Calculated properties

ZrSi₃O₈ [#12] by vdW-DF-C09 => mean electron effective mass 1.19 m_e
AlScYN₃ [#8], +2% uniaxial deformation along [010] by LDA (remark: doubtful: the gap is so narrow that the bands may be inverted) => mean electron effective mass 0.28 m_e
ZnBeSTe [#8], +0.8% (001) biaxial strain by r2SCAN => mean electron effective mass 0.45 m_e
CdMgTe2 [P3m1], -1.6% biaxial strain in the (0001) plane by PBE+D3(BJ) => mean electron effective mass 0.12 m_e